First-principles data

orthorhombic ordered Ge0.5Si0.5O2 in Imm2, at 7.5 GPa
functional: rigid-ion Morse (force field)
volume: 16.8 Å³ per atom

trigonal TaZrCN in P3m1, +2.4% uniaxial strain along [1-100]
functional: PBEsol
density of states within about 0.2 eV of the Fermi level: 0.721 states/eV per atom
mean Fermi velocity: 2.971 10⁵ m/s
energy relative to the unstrained cell: 8.097 meV/atom
uniaxial stress, positive in tension: 9.702 GPa